Computed values

[SG4] CaNiGa6 [P4/mmm], neutral Ga vacancy (5-fold site), 32-atom cell, from the pure elements (remark: doubtful: it includes the strain energy of another functional's geometry): formation energy = 0.86 eV